Calculated properties

Crystal  Symmetry  Case  Method  Remark  Result
hexagonal Sc$_{3}$Pb  P6$_{3}$/mmc  -  HISS  without LO-TO splitting  highest phonon wavenumber at q = 0 (without LO–TO splitting) 239 cm^-1
PdWP2  P63/mmc  -  PET-OMat-S (machine-learned potential)  -  G$_{H}$ 62.05 GPa; Hill-averaged Young's modulus 165.6 GPa; elastic stiffness constant C$_{11}$ 222.3 GPa; elastic stiffness constant C$_{12}$ 118.3 GPa; elastic stiffness constant C$_{13}$ 138.7 GPa; elastic stiffness constant C$_{33}$ 277.6 GPa
A15 V$_{3}$Ir  Pm$\bar{3}$n  -1.5% uniaxial strain along [001]  SevenNet-0 (machine-learned potential)  without LO-TO splitting  highest phonon wavenumber at q = 0 (without LO–TO splitting) 189 cm^-1
tetragonal IrRh$_{2}$Pt  I$\bar{4}$m2  -  PBEsol  -  B$_{0}$ 318 GPa
monoclinic Cd$_{4}$Al$_{2}$PNO$_{4}$  Cm  -  PBEsol  -  S-wave velocity of the polycrystalline material 2.269 km/s; Debye temperature from elastic constants 307.8 K
rhombohedral Sr$_{2}$HgO$_{3}$  R$\bar{3}$m  -  mTASK  -  effective mass of electrons 1.26 m_0
monoclinic Pb$_{2}$SnZnSe$_{4}$  Pm  on the lattice of Pb2SnZnS4  HSE06  -  calculated E$_{g}$ 1.06 eV
monoclinic Hf$_{2}$ZrTi$_{3}$N$_{6}$  C2/m  at 9 GPa  r2SCAN  -  minimum optical phonon frequency ω$_{min}$ at the Γ point (imaginary modes negative) 95.56 cm^-1
tetragonal InBSb$_{2}$  P$\bar{4}$m2  -  r2SCAN  -  minimum optical phonon frequency ω$_{min}$ at the Γ point (imaginary modes negative) 27.06 cm^-1
monoclinic Sr$_{4}$O$_{2}$IBr$_{3}$  Cm  -  r2SCAN  -  ε$_{s}$ 10.2
ZrNi6Si4  P-6m2  -  PBEsol  -  B$_{0}$ 206 GPa
rhombohedral ZnPbAs$_{2}$  R3m  -  PBEsol  -  volume per atom 26.1 Å3/atom
YPb2  Cmcm  +0.75% biaxial strain in the (100) plane  PBEsol  -  minimum optical phonon frequency ω$_{min}$ at the Γ point (imaginary modes negative) 34.45 cm^-1
Si2Sb2TeSe5  P1  at 3 GPa  r2SCAN+D3(BJ)  without LO-TO splitting  highest phonon wavenumber at q = 0 (without LO–TO splitting) 545 cm^-1
Cs2NaAlCl6  Fm-3m  -  GLLB-SC  -  calculated E$_{g}$ 7.78 eV
tetragonal Rb$_{2}$NaLiBr$_{4}$  P4mm  -  LDA  -  effective mass of electrons 0.35 m_0
Pd5Cd  P4/mmm  -  PET-OMat-S (machine-learned potential)  without LO-TO splitting  highest phonon wavenumber at q = 0 (without LO–TO splitting) 196 cm^-1
AgNi2VS4  P-42m  +2.4% uniaxial strain along [110], other dimensions held  r2SCAN  -  mean density of states in a window of roughly ±0.2 eV centred on E$_{F}$ 0.487 states/eV per atom; spin polarization near E$_{F}$ -98.04 %; maximum local spin moment 0.774 μB; energy difference ΔE with respect to the unstrained lattice 2.102 meV/atom; uniaxial stress (+ tensile, − compressive) 1.509 GPa
MoSi2-type Au$_{2}$Al  -  +3% biaxial strain in the (110) plane  r2SCAN  -  unit-cell edge length a 3.332 Å; length of lattice vector c 9.055 Å; calculated density 13.94 g/cm3; mean NN distance 2.669 Å; shortest Al–X distance (X in the first shell) 2.669 Å; longest Al–neighbour distance in the first coordination sphere 3.332 Å
trigonal Sc$_{3}$In$_{2}$GaN$_{6}$  P3m1  -  LC-ωPBE  -  calculated E$_{g}$ 7.30 eV
rhombohedral CaMnF$_{6}$  R$\bar{3}$  -4.5% uniaxial strain along [0001], other dimensions held  HISS  -  minimum optical phonon frequency ω$_{min}$ at the Γ point (imaginary modes negative) 63.76 cm^-1
tetragonal Pt$_{2}$AgAu$_{5}$  I4/mmm  -  HSE06  without LO-TO splitting  highest phonon wavenumber at q = 0 (without LO–TO splitting) 169 cm^-1
InAl3N4  Amm2  -2.4% uniaxial strain along [100]  PBEsol  -  energy difference ΔE with respect to the unstrained lattice 5.678 meV/atom; uniaxial stress (+ tensile, − compressive) -6.549 GPa
monoclinic W$_{2}$AlGaS$_{8}$  Cm  -  PET-OMat-S (machine-learned potential)  -  minimum optical phonon frequency ω$_{min}$ at the Γ point (imaginary modes negative) 74.51 cm^-1